Simulation summary

## Zn$_7$CaO$_{12}$ [No. 204]
PET-OMat-S (machine-learned potential) results
minimum optical phonon frequency ω$_{min}$ at the Γ point (imaginary modes negative): 69.72 1/cm

## ZrW2AlC2 [P63/mmc], on the lattice of TiW2AlC2
DFT-r2SCAN results
DOS within ~0.4 eV of E$_F$: 0.391 states/eV per atom

## NiCo$_3$ [No. 123]
DFT (LDA) results
E$_{MCA}$ (positive: easy axis, negative: easy plane): 0.003 meV atom⁻¹
magnetocrystalline anisotropy energy density (positive for an easy axis): 0.044 MJ/m³
atomic orbital magnetic moment (most magnetic element): 0.070 μB
ν (Hill average): 0.294
polycrystalline P-wave velocity: 6.712 km s⁻¹
S-wave velocity of the polycrystalline material: 3.626 km s⁻¹

## Ca2MoRuO6 [C2/m]
DFT-r2SCAN results
V/N: 11.2 Å^3/atom